Formula	Space group	System	Functional	Electron affinity [eV]
Ag2AuGaF6	C2/m	(010)-oriented surface, 12.8 Å slab	r2SCAN+D3(BJ)-ATM	4.7